First-principles data

transition-state theory on r2SCAN+rVV10 (no better than guessing on published processes) run on bare (100) face of TiN vs. amorphous Al2O3 with 7.2 OH per nm², initial uptake of bis(tert-butylimido)bis(dimethylamido)molybdenum after the inhibitor 3-hexyne (100 Pa; a full layer wherever it stays), precursor pressure of 10 Pa (remark: this method missed its lab check on sticking probabilities; first steps on ideal surfaces, not a film's selectivity; one patch of a glass that a learned potential made; the slab has a lower form; this approach missed its lab check on selectivity; uptake on TiN(100) is rough) finished: log10 of the uptake rate ratio, TiN(100) versus Al2O3, 150 °C = -28.6